Simulation summary

Within DFT-HSE06, a hexagonal BMg3N3(0001) slab (P6_3/m, No. 176) (4.5 Å slab) is found to have an E_vac − E_VBM of 5.46 eV. A tungsten atom occupying a molybdenum lattice site (site 3 of 3) in a sheet of Mo3ReS10Ta (1 of 6 replaced) was studied in DFT-r2SCAN, where its E_vac − E_VBM equals 5.38 eV. Within optB88-vdW, a rhombohedral F6GeSr(11-20) slab (R-3m, No. 166) (7.1 Å slab) is found to have an E_vac − E_VBM of 9.43 eV. a tetragonal In2MgSe4(101) slab (I-42m, No. 121) (5.2 Å slab) was studied in DFT-PBEsol, where its E_vac − E_VBM equals 6.24 eV. a cubic HfS2(001) slab (Fd-3m, No. 227) (5.1 Å slab) was studied in DFT-r2SCAN, where its E_vac − E_VBM equals 6.21 eV. Within DFT-HSE06, an orthorhombic Ca3InN3(001) slab (Cmcm, No. 63) (12.5 Å slab) is found to have an E_vac − E_VBM of 3.97 eV. Within HSEsol, a monoclinic BeCs2O2(010) slab (C2/m, No. 12) (5.9 Å slab) is found to have an E_vac − E_VBM of 3.59 eV. The (11-20) surface of Mg2Pb3S3Se2 (R3m) (6.0 Å film) was studied in MS2, where its E_vac − E_VBM equals 4.64 eV. Within WC, the (001) surface of TlCO2H (Pnna) (11.7 Å film) is found to have an E_vac − E_VBM of 6.21 eV. An isolated sheet of monoclinic CoITe (P2_1/m, No. 11) (layer number N = 1) was studied in rev-vdW-DF2, where its E_vac − E_VBM equals 5.10 eV. Within DFT-PBEsol, a rhombohedral AlAs5B2Ga2(11-20) slab (R3m, No. 160) (7.5 Å slab) is found to have an E_vac − E_VBM of 5.11 eV. The (010) surface of AgInTe2 (Pna21) (4.5 Å film) was studied in DFT-HSE06, where its E_vac − E_VBM equals 5.96 eV. An isolated sheet of ordered MoS1.5Te0.5 was studied in DFT-PBEsol (remark: doubtful), where its E_vac − E_VBM equals 6.07 eV. An aluminum atom occupying a germanium lattice site in a sheet of GeO (6.25% Al doping) was studied in DFT-r2SCAN (remark: doubtful), where its E_vac − E_VBM equals 4.57 eV. a rhombohedral FrLuSe2(11-20) slab (R-3m, No. 166) (10.3 Å slab) was studied in mBEEF, where its E_vac − E_VBM equals 4.20 eV. Within rVV10, an isolated sheet of monoclinic Pt2Se5TeZr (Cm, No. 8) (number of layers: 3) (remark: doubtful) is found to have an E_vac − E_VBM of 5.06 eV.